compound; symmetry; system; theory; remark; result
hexagonal lanthanum oxide; -; pair made of the La vacancy and Zr on the La site, ground-state configuration in each charge state; r2SCAN meta-GGA; "one charge would lose its carrier to a band; not checked against measurements"; "charge-state transition level (−3/−2) referenced to the VBM 4.25 eV; pressure coefficient of the (-2/-3) charge transition level with respect to the valence band edge 17 meV/GPa; pressure coefficient of EC − ε(-2/-3) -15 meV/GPa"
wurtzite gallium nitride; -; pair made of Li on the Ga site and B on the Ga site, μ_tot(q = +1) = 1 μB, μ_tot(q = 0) = 0 μB, q = 0 in a metastable atomic configuration; HISS; "the same atoms are lower as another defect; this method missed its lab check"; "charge-state transition level (0/+1) referenced to the VBM 2.06 eV; charge-state transition level (0/+1) under the CBM 2.00 eV"
wurtzite aluminum nitride; P6_3mc; pair made of Y on the Al site and Si on the Al site, ground-state configuration in each charge state; HSE06 hybrid DFT; not checked against measurements; "charge-state transition level (0/+1) referenced to the VBM 5.22 eV; pressure coefficient of the (+1/0) charge transition level with respect to the valence band edge 10 meV/GPa; pressure coefficient of EC − ε(+1/0) 33 meV/GPa"
ordered AlSb0.75As0.25; P-43m; B at an interstitial site, atomically ordered alloy; G₀W₀@r²SCAN + r²SCAN+rVV10 relaxation energies; "a lower state may be missing; spin-orbit coupling matters here, and is left out; a charge may not be stable; not converged with the cell's size; not checked against measurements"; "charge-state transition level (0/+1) referenced to the VBM 1.12 eV; charge-state transition level (−1/0) referenced to the VBM 1.14 eV"